Computed values

## gaseous Ni(OH)(dmamp), name: (1-dimethylamino-2-methyl-2-propoxo)(hydroxo)nickel
B2GP-PLYP-D3(BJ)//ωB97X-D3(BJ) results
remark: not checked against measurements; an electronic state is unsure
vertical ionization energy: 8.88 eV